At the DFT (PBE) level, TaAl in P4/mmm shows a mean atomic volume of 16.8 Å³/atom.
At the PBE+D3(BJ) level, SnPtS3Se in P3m1 ((0001)-plane biaxial strain: -0.8%) shows a calculated lowest direct band-gap energy E_dir of 1.270 eV.
According to MACE-MPA-0 (machine-learned potential), ordered NbAs0.5P0.5 in Cc has a heat of formation of -0.81 eV atom⁻¹.
At the vdW-DF2 level, PbZnSSe in P3m1 (+1.5% uniaxial strain along [1-100]) (remark: doubtful: the gap is so narrow that the bands may be inverted) shows a reciprocal of the direction-averaged inverse hole effective mass of 0.307 m_0.
At the DFT (r2SCAN) level, Hf6VSiC4 in P-6m2 shows a mean atomic volume of 14.7 Å³/atom.
According to bond-order (force field), Cd3Se2Te in Cmc2_1 ((010)-plane biaxial strain: -1%) has a mean atomic volume of 29.2 Å³/atom.
At the PBE+D3 level, alpha-lithium aluminate (pressurized to 6 GPa) shows a reciprocal of the direction-averaged inverse hole effective mass of 1.696 m_0.
At the DFT (PBEsol) level, Li5PS4Cl2 in Amm2 ((001)-plane biaxial strain: -1%) shows a CBM effective mass of 1.20 m_0.
According to DFT (PBEsol), TiSi3C4 in P3m1 has a mean atomic volume of 11.0 Å³/atom.
At the MACE-MPA-0 (machine-learned potential) level, Zr2N2O in Cc shows a mean atomic volume of 13.3 Å³/atom.
According to DFT (LDA), TaSiCSn in P3m1 has a heat of formation of 0.54 eV atom⁻¹.
According to DFT (LDA), GaB2N2Sb in Cm (in the unit cell of AlB2N2Sb) (remark: doubtful) has a density of states within about 0.2 eV of the Fermi energy of 0.123 states/eV per atom.
As measured, Sn3N4 (γ, spinel, Fd-3m) has a band gap of 1.6 eV (direct, approximate). At the DFT (PBEsol) level, tin nitride in I-43d shows a calculated band-gap energy of 0.43 eV.
At the SCC-DFTB (tight binding) level, 3C-silver shows a density of states within about 0.2 eV of the Fermi energy of 0.338 states/eV per atom and an average vF of 11.67 10⁵ m/s.
At the DFT (PBE) level, a sheet of Be2SnSe6O shows an average distance from each atom to its closest neighbor of 2.233 Å, a z_max − z_min of the atomic positions of 3.391 Å, a unit cell dimension a of 6.429 Å and a mean radius of the first coordination shell around the beryllium site of 2.332 Å.
Measurements on ZrO2 (phase not stated) find a static permittivity of 25 (gate dielectric). According to DFT (PBEsol), anatase-type zirconia (uniaxially strained by +0.5% along [001]) has an ε(0) of 15.5.
According to revPBE, AgCu5Sn2 in Pm (+0.8% uniaxial strain along [001]) has a density of states within about 0.2 eV of the Fermi energy of 0.259 states/eV per atom.
At the MACE-MPA-0 (machine-learned potential) level, ordered Cd0.2Zn0.8O in Cm shows a mean atomic volume of 13.2 Å³/atom.
According to SevenNet-0 (machine-learned potential), SrCaPb2O6 in P4/mmm has a heat of formation of -1.57 eV atom⁻¹.
According to DFT (PBE), Rh2O3(II)-type indium oxide has a lowest q = 0 optical phonon frequency ν_opt (minus sign if imaginary) of 91.35 cm^-1.
According to PBEsol+D3(BJ), Ga2AlAs3 in P3m1 (+2.4% biaxial strain in (0001), no Poisson relaxation) has a CBM effective mass of 0.04 m_0.
At the DFT (r2SCAN) level, ordered InP0.25As0.75 in P-43m shows a lowest q = 0 optical phonon frequency ν_opt (minus sign if imaginary) of 55.74 cm^-1.
According to DFT (PBEsol), Ge2Sb2Se2Te3 in Cm has a mean atomic volume of 27.9 Å³/atom.
According to DFT (PBEsol), Sn2Si3Ge5 in I-4m2 (+2.4% biaxial strain in the (001) plane) (remark: doubtful) has an energy relative to the unstrained structure of 9.371 meV/atom.
At the DFT (PBEsol) level, bismuth vanadate in P4/nbm ((001)-plane biaxial strain: +1%) shows an energy relative to the unstrained structure of 1.244 meV/atom and a direction-averaged in-plane stress σip (positive for tension) of 1.585 GPa.
According to DFT (PBEsol), GeSn2N4 in Pm (pressurized to 4 GPa) has a mean atomic volume of 14.3 Å³/atom.
According to DFT (PBEsol), PtIrSi2 in Pmn2_1 has a mean atomic volume of 14.5 Å³/atom.
At the PBE+D3(BJ) level, ordered W0.75Mo0.25Te2 in Pm (uniaxially strained by +1.5% along [001]) shows a mean atomic volume of 24.8 Å³/atom.
At the DFT (r2SCAN) level, a sheet of InGa5Te6 shows a reciprocal of the direction-averaged inverse hole effective mass of 0.379 m_0.
According to DFT (PBEsol), ReNiGe in F-43m has a theoretical density of 12.09 g/cm3, an average distance from each atom to its closest neighbor of 2.420 Å, a unit cell dimension a of 5.588 Å and a Ge-site bond length averaged over the 4 nearest neighbours of 2.420 Å.
At the PBE+D3(BJ) level, CdI2-type magnesium iodide ((0001)-plane biaxial strain: +1%) shows a reciprocal of the direction-averaged inverse hole effective mass of 0.605 m_0, an energy relative to the unstrained structure of 1.167 meV/atom and a direction-averaged in-plane stress σip (positive for tension) of 0.571 GPa.
According to DFT (PBEsol), BaSr2Sn3O9 in P4/mmm ((001)-plane biaxial strain: -0.8%) has a mean atomic volume of 13.5 Å³/atom.